First-principles data

crystal & space group & case & theory & mean outward shift of the defect site's first shell of neighbours [Å] & largest shift of a host atom [Å] \\
\hline
In3Sn5 & No. 47 & neutral Sn on the In site (SnIn) (next to 2 In and 10 Sn), 32-atom host supercell & GGA-PBEsol & 0.005 & 0.021 \\